First-principles data

HSE06 with spin–orbit coupling run on Sr5As2P6 (C2/m), mobile holes (h⁺) finished: maximum power factor divided by relaxation time at 300 K = 8.8 ×10¹⁰ W/(m K² s), maximum power factor divided by relaxation time at 600 K = 23 ×10¹⁰ W/(m K² s), maximum power factor divided by relaxation time at 900 K = 31 ×10¹⁰ W/(m K² s)
r2SCAN meta-GGA run on MgZn2F6 (P42/mnm) finished: √⟨u_c²⟩ of Mg at 298 K = 0.075 angstrom, rms displacement of Mg perpendicular to c at 298 K = 0.085 angstrom, √⟨u_c²⟩ of Zn at 298 K = 0.074 angstrom, rms displacement of Zn perpendicular to c at 298 K = 0.087 angstrom, √⟨u_c²⟩ of F at 298 K = 0.089 angstrom, rms displacement of F perpendicular to c at 298 K = 0.107 angstrom
r2SCAN meta-GGA run on Ag2MgSnS4 (P-42m) finished: cV(298 K) = 0.375 J/(g K)
r2SCAN meta-GGA run on AgB4O6F (C2) finished: longitudinal piezoelectric e constant maximised over direction = 0.17 C/m², largest longitudinal piezoelectric charge coefficient = 1.6 pC/N, absolute value of the hydrostatic piezoelectric charge coefficient = 0.6 pC/N, largest longitudinal open-circuit electric field per unit uniaxial stress = 34.8 mV m/N, highest electromechanical coupling constant K² (thickness mode) = 0.4 %, max. thickness-shear k² = 0.8 %
r2SCAN meta-GGA run on La3Bi5O12 (I-43m) finished: dω_max/dP = 4.2 cm-1/GPa, Grueneisen coefficient of the highest-lying vibrational mode = 0.37, smallest Gruneisen parameter of phonon modes at 50 cm-1 and above = 0.1, B = 56 GPa
r2SCAN meta-GGA run on K3NbO(HF2)F5 (C2/c) (remark: has imaginary modes; without LO-TO splitting) finished: highest phonon wavenumber at q = 0 (without LO–TO splitting) = 1563 1/cm
r2SCAN meta-GGA run on Cs2K2TeO5 (P42/mnm) finished: F_vib(50 K) = 46 meV/atom, F_vib(100 K) = 42 meV/atom, F_vib(200 K) = 23 meV/atom, F_vib(298 K) = -5 meV/atom, F_vib(600 K) = -130 meV/atom, F_vib(1000 K) = -352 meV/atom
r²SCAN with spin–orbit coupling run on AgCu2PS4 (Pmn2_1) finished: thermopower S (undoped, a direction, 900 K) = -193 μV K⁻¹, b-axis Seebeck coefficient αb (undoped, T = 900 K) = -93 μV K⁻¹, undoped thermopower at 900 K with ∇T along c = -409 μV K⁻¹